Compound  Theory  Remark  Refractive index at 1550 nm
a-As23Se57Te20  r²SCAN with HSE06's shift  a learned potential made the glass  3.186
a-Sb35Se50Sn15  r²SCAN with HSE06's shift  a learned potential made the glass  4.201
a-Ge5P15S33Te47  r²SCAN with HSE06's shift  a learned potential made the glass  3.809
a-As34Se16Te50  r²SCAN with HSE06's shift  a learned potential made the glass  4.125
a-Se50Si6Te44  r²SCAN with HSE06's shift  a learned potential made the glass  3.847
a-Ge11Se40Te49  r²SCAN with HSE06's shift  a learned potential made the glass  3.678
a-S5Sb41Se23Te31  r²SCAN with HSE06's shift  a learned potential made the glass  4.035
a-S16Sb52Si7Te25  r²SCAN with HSE06's shift  a learned potential made the glass  4.699
amorphous Si29Ag8S63  r²SCAN with HSE06's shift  a learned potential made the glass  2.092
amorphous Ge43Sb7S50  r²SCAN with HSE06's shift  a learned potential made the glass  3.211
a-Ge20S5Se25Te50  r²SCAN with HSE06's shift  a learned potential made the glass  3.412
amorphous Ge25In15Te33Se27  r²SCAN with HSE06's shift  a learned potential made the glass  3.682